| formula | space group | case | method | result |
|---|---|---|---|---|
| Fe4CoPd2Ni | P4/mmm | - | N12 | average DOS within approximately ±0.4 eV of the Fermi level 0.974 states/eV per atom; electron spin polarization in an energy window around EF -60.82 %; maximum spin magnetic moment on a single atom 2.687 Bohr magnetons |
| Ni6TiSi3Ge | Amm2 | - | DFT-PBEsol | average DOS within approximately ±0.4 eV of the Fermi level 0.551 states/eV per atom; E_mix (ref. Ni6TiGe4 and Ni6TiSi4, both P-6m2) -5.808 meV/atom |
| PbFCl-type EuOCl | P4/nmm | neutral Eu vacancy, 24-atom cell | DFT-PBEsol | average DOS within approximately ±0.4 eV of the Fermi level 1.478 states/eV per atom; electron spin polarization in an energy window around EF 98.95 %; net magnetic moment of the simulation cell (spin only) 39 Bohr magnetons; maximum spin magnetic moment on a single atom 6.033 Bohr magnetons |
| Au4Cu3In | C2/m | neutral Cu vacancy (next to 8 Au and 4 Cu), 32-atom cell | DFT-HSE06 | average DOS within approximately ±0.4 eV of the Fermi level 0.254 states/eV per atom |
| Ba2LaCu3O7 (La-123) | P4mm | Br replacing O (BrO) (site 3 of 4), substitution level 1/28 | PBEsol+D3(BJ)+U | average DOS within approximately ±0.4 eV of the Fermi level 0.381 states/eV per atom |
| Mn2IrRhCo2Al2 | P-4m2 | In replacing Ir (InIr), substitution level 1/4 | r2SCAN+rVV10 | average DOS within approximately ±0.4 eV of the Fermi level 0.435 states/eV per atom; electron spin polarization in an energy window around EF 36.45 %; net magnetic moment of the simulation cell (spin only) 36.69 Bohr magnetons; maximum spin magnetic moment on a single atom 3.473 Bohr magnetons |
| Y3Ag2Si4 | C2/m | Al replacing Si (AlSi) (next to 2 Ag and 1 Si), substitution level 1/12 | DFT-r2SCAN | average DOS within approximately ±0.4 eV of the Fermi level 0.374 states/eV per atom |
| Cu3AsSe4 | I-42m | - | optB86b-vdW | average DOS within approximately ±0.4 eV of the Fermi level 0.390 states/eV per atom |
| Mo2CuAl9 | P312 | - | DFT-PBEsol | average DOS within approximately ±0.4 eV of the Fermi level 0.487 states/eV per atom |
| Mg4Au2In | R-3m | neutral Mg self-interstitial (Mg_i), simulation box of 28 atoms | DFT-r2SCAN | average DOS within approximately ±0.4 eV of the Fermi level 0.292 states/eV per atom |
| ScHf5N6 | C2/m | neutral N vacancy (site 2 of 2), 36-atom cell | DFT-r2SCAN | average DOS within approximately ±0.4 eV of the Fermi level 0.288 states/eV per atom |
| Zr10Ga3Bi3 | P-62m | Ta substituting for Zr (next to 3 Bi, 3 Ga and 2 Zr), 10% Ta | DFT-HSE06 | average DOS within approximately ±0.4 eV of the Fermi level 0.438 states/eV per atom |
| Zr2TiGe2 | P4/mbm | - | MS1 | average DOS within approximately ±0.4 eV of the Fermi level 0.830 states/eV per atom |
| La2PdAgGe2 | P-6m2 | neutral vacancy on the Pd sublattice (VPd), simulation box of 24 atoms | DFT-HSE06 | average DOS within approximately ±0.4 eV of the Fermi level 0.395 states/eV per atom |
| ScNiSn | P-62m | neutral Sn-on-Sc antisite, 27-atom cell | DFT-HSE06 | average DOS within approximately ±0.4 eV of the Fermi level 0.270 states/eV per atom |
| Ti4GaSn | P-6m2 | - | DFT-PBEsol | average DOS within approximately ±0.4 eV of the Fermi level 1.007 states/eV per atom |